Calculated properties

zircon (ZrSiO4), phosphorus-vacancy pair (P_Si–V_Zr), charge -1, C1 symmetry; RPBE at r2SCAN's lattice; average distance between the defect P atom and 2 neighboring O atoms: 1.518 Å; bond length r(O–O) in the defect center: 1.497 Å